Simulation summary

When H3PO4-assisted hydrolysis of the Ge–Ge bond in the germanium cluster model GeH2(OH)-GeH3 in aqueous solution (direct reaction in 1 M etchant without forming an adduct, 3 extra explicit solvent waters) is calculated with ωB97M-V/SMD//B3LYP-D4 (remark: this method missed its lab check), the electronic energy of the pre-reaction complex with respect to the separated reactants is -47.7 kJ mol⁻¹, the electronic energy of the first transition state relative to the separated reactants (Ge-O forms, Ge-Ge breaks and H transfer) is 102.8 kJ/mol, the ΔE_elec(separated reactants → IM, bond cleaved, new group on the centre) is 85.2 kJ mol⁻¹, the electronic energy of TS2 (H transfer) relative to the separated reactants is 86.0 kJ mol⁻¹ and the electronic energy of the product complex relative to the isolated reactants is -35.0 kJ mol⁻¹.

When α-In2Se3-type Ga2Se2Te QL, atomic order Se-Ga-Te-Ga-Se (bottom first) (in a form with sixfold metals and the middle anion off-centre, on the polar form's lattice) is calculated with LDA (remark: not checked against measurements; rough, as the gap is nearly or fully closed; the gap closes away from the polar form, so it's sensitive to the k-mesh; the polar form is unstable), the energy relative to the polar form is -1.02 meV per 5-atom cell.

We ran r2SCAN on an O atom (bonded to 3 Ga at 1.80 to 2.18 Å) in gallium zinc oxide (amorphous, 5 Ga per 1 Zn) (quenched sample no. 5, free of defects) (remark: such values missed their lab check; a learned potential made the glass; the sign means little, as η is near 1) and found that its nuclear quadrupole coupling constant C_Q of ¹⁷O is 5.05 MHz and its asymmetry parameter of the nuclear quadrupole interaction is 0.96.

We ran r2SCAN on interstitial O in the HfO2/Ge(001) interface region (1.1 Å into the Ge from interface 1, the upper (001) face of Ge against HfO2, bonded to 2 Ge at charge +2, bonded to 1 Ge + 1 Hf at charge -2) (remark: one site in one model; includes a wider rearrangement of the stack; its rebonding leaves an atom further out short of a bond; not converged with the cell's size; its depth differs with its charge; the same calculation in HSE06 missed its lab check) and found that its Hubbard U of the defect level, U_eff, with q = 0 as the middle charge state is 1.62 eV and its Hubbard U of the defect level, U_eff, with q = -1 as the middle charge state is -1.04 eV.